When CaBi(BO3)2 (R-3, rhombohedral) (at 600 K) is calculated with r²SCAN, the a-axis κph within one 100 nm crystallite is 1.9 W/(m K), the single-grain lattice thermal conductivity κl (b axis, 100 nm grain) is 1.9 W/(m K) and the lattice thermal conductivity along the c axis within a single 100 nm grain is 1.3 W/(m K). When post-titanite CaGe2O5 (at 600 K) is calculated with r²SCAN, the a-axis κph within one 100 nm crystallite is 2.8 W/(m K), the single-grain lattice thermal conductivity κl (b axis, 100 nm grain) is 4.6 W/(m K) and the lattice thermal conductivity along the c axis within a single 100 nm grain is 4.6 W/(m K). When Sr6InCr(BO3)6 (R-3, rhombohedral) (at 600 K) is calculated with r²SCAN+U, the a-axis κph within one 100 nm crystallite is 1.3 W/(m K), the single-grain lattice thermal conductivity κl (b axis, 100 nm grain) is 1.3 W/(m K) and the lattice thermal conductivity along the c axis within a single 100 nm grain is 1.6 W/(m K). When Mg2CdZn2S5 (I-4m2, tetragonal) (at 600 K) is calculated with r²SCAN, the a-axis κph within one 100 nm crystallite is 3.5 W/(m K), the single-grain lattice thermal conductivity κl (b axis, 100 nm grain) is 3.5 W/(m K) and the lattice thermal conductivity along the c axis within a single 100 nm grain is 1.1 W/(m K).